WC run on Cu2InAlS4 (I-42m), (100) surface, 10.8 Å film finished: electron affinity (EA) = 3.94 eV
TM run on MgCd4S3Te2 (I-4m2), (100) facet, 8.6-Å-thick slab finished: electron affinity (EA) = 4.00 eV
r²SCAN+rVV10 run on Mg2MnCl6, free-standing 2D crystal finished: electron affinity (EA) = 3.76 eV
LDA run on Pt3NiO8 (R-3m), sheet, 2 layers finished: electron affinity (EA) = 6.80 eV
HSE06 run on bismuth indate (Pnma), (001) facet, 11.2-Å-thick slab finished: electron affinity (EA) = 2.27 eV
BEEF-vdW run on Hg3S2Se (Cmc21), (010) facet, 10.9-Å-thick slab finished: electron affinity (EA) = 5.17 eV
r2SCAN run on La2CoCuO6 (R-3), (11-20) surface, 10.9 Å film (remark: doubtful) finished: electron affinity (EA) = 5.26 eV
HSE06 run on RbScO2, (110) film, about 10 Å thick (on the ordered crystal's own axes) finished: electron affinity (EA) = 1.23 eV